[r2SCAN+rVV10] SiH4Se in Amm2: avg. Bader vol. (Si) = 7.4 Å³, avg. Bader vol. (H) = 11.5 Å³, avg. Bader vol. (Se) = 39.1 Å³
[r2SCAN] Sr8Ag2Zn in C2/m: NN Sr–Ag separation = 3.25 Å, NN Sr–Zn separation = 3.39 Å